With r2SCAN-D4/SMD//B3LYP-D4, we obtain for the reaction between H2O and Al(OH)2(NHAlF(OH)(H2O))(H2O) in water yielding Al(OH)2(NH2)(H2O) and AlF(OH)2(H2O) (1 mol dm⁻³ in pure water, undissociated forms, no explicit solvent) (remark: checked against only a few measurements) a ΔG at 25 °C of -28.7 kJ/mol.
With r2SCAN-D4/SMD//B3LYP-D4, we obtain for the aqueous reaction H2O + Zr(OH)3(OZrF2(OH)) → ZrF2(OH)2 + Zr(OH)4 (undissociated molecules at 1 mol/L in pure water, no explicit solvent) (remark: checked against only a few measurements) a ΔG at 25 °C of 6.5 kJ/mol.
Calculations on the aq. reaction forming AlF(NH2)2(NH3) plus Al(NH2)3(NH3) from HF plus Al(NH2)2(NH3)(NHAl(NH2)2(NH3)) (1 mol dm⁻³ in pure water, undissociated forms, no explicit solvent) with PBE0-D3(BJ)/SMD//B3LYP-D4 (remark: checked against only a few measurements; the continuum hydrates HF too weakly) yield a ΔG at 25 °C of -105.7 kJ/mol.
With LC-ωPBE-D3(BJ)/SMD//B3LYP-D4, we obtain for the aqueous reaction H2F2O2Si2 (SMILES F[Si]1(F)O[SiH2]O1) + H3PO4 → SiF2(OSiH2OH)(OP(O)(OH)2) (undissociated molecules at 1 mol/L in pure water, no explicit solvent) (remark: checked against only a few measurements) a ΔG at 25 °C of -95.1 kJ/mol.
Calculations on the reaction of CH3C(O)OOH with GeF(OH)(GeH3)2 in water to give CH3COOH and GeF(OH)(GeH3)(OGeH3) (1 mol dm⁻³ in pure water, undissociated forms, no explicit solvent) with PBE0-D3(BJ)/SMD//B3LYP-D4 (remark: checked against only a few measurements) yield a ΔG at 25 °C of -360.4 kJ/mol.
With DLPNO-CCSD(T)/CBS//B3LYP-D4 plus ωB97M-V/SMD solvation, we obtain for the reaction of H2O2 with Sn(OH)3(OSnF3) in water to give SnF3(OOH) and Sn(OH)4 (1 mol dm⁻³ in pure water, undissociated forms, no explicit solvent) (remark: checked against only a few measurements) a ΔG at 25 °C of 29.6 kJ/mol.
With ωB97M-V/SMD//B3LYP-D4, we obtain for the reaction of SiF3(Si(GeH3)3) with H2O in water to form SiF3(OH) and SiH(GeH3)3 (1 mol dm⁻³ in pure water, undissociated forms, no explicit solvent) (remark: checked against only a few measurements) a ΔG at 25 °C of -102.2 kJ/mol and an electronic reaction energy of -80.3 kJ/mol.
Calculations on the aqueous reaction HF + Sn(OH)3(OSnF2(OH)) → SnF3(OH) + Sn(OH)4 (undissociated molecules at 1 mol/L in pure water, no explicit solvent) with DLPNO-CCSD(T)/CBS//B3LYP-D4 plus ωB97M-V/SMD solvation (remark: checked against only a few measurements; the continuum hydrates HF too weakly) yield a ΔG at 25 °C of -17.5 kJ/mol.
Calculations on the reaction of NH2OH with GeH(SiH3)3 in water to give Ge(ONH2)(SiH3)3 and H2 (1 mol dm⁻³ in pure water, undissociated forms, no explicit solvent) with r2SCAN-D4/SMD//B3LYP-D4 (remark: checked against only a few measurements) yield a ΔG at 25 °C of 15.1 kJ/mol.
With LC-ωPBE-D3(BJ)/SMD//B3LYP-D4, we obtain for the aqueous reaction Br2 + Si2H6 → SiH3Br + SiH3Br (1 mol dm⁻³ in pure water, undissociated forms, no explicit solvent) (remark: checked against only a few measurements) a ΔG at 25 °C of -274.3 kJ/mol.
With DLPNO-CCSD(T)/CBS//B3LYP-D4 plus ωB97M-V/SMD solvation, we obtain for the reaction of SiH(NH2)2(SiH3) with H2O2 in water to give SiH(NH2)2(OSiH3) and H2O (1 mol dm⁻³ in pure water, undissociated forms, no explicit solvent) (remark: checked against only a few measurements) a ΔG at 25 °C of -553.7 kJ/mol.
With r2SCAN-D4/SMD//B3LYP-D4, we obtain for the reaction of S(O)2(OH)(OOH) with SiH(OH)2(GeH3) in water to give H2SO4 and SiH(OH)2(OGeH3) (1 mol dm⁻³ in pure water, undissociated forms, no explicit solvent) (remark: checked against only a few measurements) a ΔG at 25 °C of -480.7 kJ/mol.
With PBE0-D3(BJ)/SMD//B3LYP-D4, we obtain for the aqueous reaction HOCl + SiH(SiH3)2(OSiH3) → HCl + SiH(SiH3)(OSiH3)2 (undissociated molecules at 1 mol/L in pure water, no explicit solvent) (remark: checked against only a few measurements) a ΔG at 25 °C of -417.6 kJ/mol.
With LC-ωPBE-D3(BJ)/SMD//B3LYP-D4, we obtain for the aqueous reaction H3PO4 + In(OH)2(NHInF(OH)(H2O))(H2O) → P(O)(OH)2(OInF(OH)(H2O)) + In(OH)2(NH2)(H2O) (1 mol dm⁻³ in pure water, undissociated forms, no explicit solvent) (remark: checked against only a few measurements) a ΔG at 25 °C of -35.4 kJ/mol.
Calculations on the reaction of HCl with Hf(OH)3(NHHfF3) in water to give HfF3Cl and Hf(OH)3(NH2) (1 mol dm⁻³ in pure water, undissociated forms, no explicit solvent) with LC-ωPBE-D3(BJ)/SMD//B3LYP-D4 (remark: checked against only a few measurements) yield a ΔG at 25 °C of -70.9 kJ/mol.
Calculations on the aqueous reaction HCl + Se(GeH3)(GeH2OH) → SeH(GeH3) + GeH2Cl(OH) (undissociated molecules at 1 mol/L in pure water, no explicit solvent) with ωB97M-V/SMD//B3LYP-D4 (remark: checked against only a few measurements) yield a ΔG at 25 °C of -24.9 kJ/mol and an electronic reaction energy of -17.4 kJ/mol.
With r2SCAN-D4/SMD//B3LYP-D4, we obtain for the reaction between H2O2 and In(OH)2(NHInF(OH)(H2O))(H2O) in water yielding InF(OH)(OOH)(H2O) and In(OH)2(NH2)(H2O) (1 mol dm⁻³ in pure water, undissociated forms, no explicit solvent) (remark: checked against only a few measurements) a ΔG at 25 °C of 17.1 kJ/mol.
Calculations on the reaction of HBr with Al(OH)2(PH2)(H2O) in water to give PH3 and AlBr(OH)2(H2O) (1 mol dm⁻³ in pure water, undissociated forms, no explicit solvent) with PBE0-D3(BJ)/SMD//B3LYP-D4 (remark: checked against only a few measurements) yield a ΔG at 25 °C of -122.7 kJ/mol.
Calculations on the reaction of H2O2 with Zr(OH)(OSiH3)3 in water to give Zr(OH)(OOH)(OSiH3)2 and SiH3(OH) (1 mol dm⁻³ in pure water, undissociated forms, no explicit solvent) with DLPNO-CCSD(T)/CBS//B3LYP-D4 plus ωB97M-V/SMD solvation (remark: checked against only a few measurements) yield a ΔG at 25 °C of 10.7 kJ/mol.
Calculations on the aq. reaction forming SnF2(OH)2 plus Sn(OH)4 from H2O plus Sn(OH)3(OSnF2(OH)) (1 mol dm⁻³ in pure water, undissociated forms, no explicit solvent) with LC-ωPBE-D3(BJ)/SMD//B3LYP-D4 (remark: checked against only a few measurements) yield a ΔG at 25 °C of -13.9 kJ/mol.
With ωB97M-V/C-PCM//B3LYP-D4, we obtain for the reaction of CH3C(O)OOH with GeF(OH)2(GeH3) in water to give CH3COOH and GeF(OH)2(OGeH3) (1 mol dm⁻³ in pure water, undissociated forms, no explicit solvent) (remark: checked against only a few measurements) a ΔG at 25 °C of -357.3 kJ/mol.
Calculations on the aqueous reaction H3PO4 + Y(OH)2(OHf(OH)3)(H2O) → P(O)(OH)2(OHf(OH)3) + Y(OH)3(H2O) (undissociated molecules at 1 mol/L in pure water, no explicit solvent) with ωB97M-V/C-PCM//B3LYP-D4 (remark: checked against only a few measurements) yield a ΔG at 25 °C of 4.9 kJ/mol.
Calculations on the aqueous reaction step H3PO4 + Sn(OH)3(OSnF(OH)2) → SnF(OH)2(OP(O)(OH)2) + Sn(OH)4 (1 mol dm⁻³ in pure water, undissociated forms, no explicit solvent) with r2SCAN-D4/SMD//B3LYP-D4 (remark: checked against only a few measurements) yield a ΔG at 25 °C of -4.2 kJ/mol.
Calculations on the aqueous reaction H3PO4 + Ti(OH)3(NHTiF3) → TiF3(OP(O)(OH)2) + Ti(OH)3(NH2) (undissociated molecules at 1 mol/L in pure water, no explicit solvent) with r2SCAN-D4/SMD//B3LYP-D4 (remark: checked against only a few measurements) yield a ΔG at 25 °C of -74.3 kJ/mol.